r²SCAN run on radium strontium calcium bromide (Ra2SrCaBr8) (C2/m), +3% uniaxial strain along [010] finished: lowest optical phonon at the zone centre (negative if imaginary) = -49.54 cm⁻¹, mean electronic relative permittivity = 3.099, long-wavelength refractive index (mean over directions) = 1.760
HSE06+D3 run on LuScO2BrCl (Pmm2) finished: calculated band gap = 5.14 eV